DFT results

| crystal | system | method | remark | shortest bond from adsorbate N to surface Zr [Å] | length of the shortest O-H···O H-bond, measured from the surface H atom to the acceptor [Å] | maximum change in N–H bond length upon adsorption [Å] | maximum change in C–O bond length upon adsorption [Å] |
|---|---|---|---|---|---|---|---|
| (3-aminopropyl)triethoxysilane adsorbed on hydroxylated monoclinic ZrO2(-111), with 4.5 bridging OH per nm² | not dissociated, surface concentration 0.75E14 cm-2 | r2SCAN+rVV10 | a bond of the surface opens | 2.38 | 1.79 | 0.022 | 0.013 |